Calculated properties

Task: estimate the r²SCAN result for PbTe2Tl2 (R-3m).
Answer: ion-clamped dielectric constant (r²SCAN) 18.18

Task: estimate the r²SCAN result for Ba3Bi2TeO9 (P-3c1).
Answer: ion-clamped dielectric constant (r²SCAN) 5.02

Q: What does r²SCAN give for P2Se6Sn (C2)?
A: The ion-clamped dielectric constant (r²SCAN) is 7.85.

Q: What does r²SCAN give for BLu3O6 (C2/m)?
A: The ion-clamped dielectric constant (r²SCAN) is 3.69.